First-principles data

HfTi<sub>3</sub>C<sub>2</sub>N<sub>2</sub> (P4/mmm, No. 123) was studied in GFN1-xTB (tight binding), where its bulk modulus K equals 225 GPa.
Within GFN1-xTB (tight binding), In<sub>3</sub>Ga<sub>2</sub>AlN<sub>6</sub> (P3m1, No. 156) is found to have a bulk modulus K of 87 GPa.